Calculations on a Cl-on-N substitution (Cl_N) (site 5 of 7) in tetragonal hafnium zirconium titanium nitride Hf2ZrTi4N7 (space group I4mm) (x_Cl = 14.3%) with DFT-r2SCAN yield a density of states N(E) averaged over approximately E_F ± 0.4 eV of 0.398 states/eV per atom.

With LAK, we obtain for the (010) surface of BeCd4Se2Te3 (space group Cm) (6.5 Å film) an E_vac − E_CBM of 3.62 eV.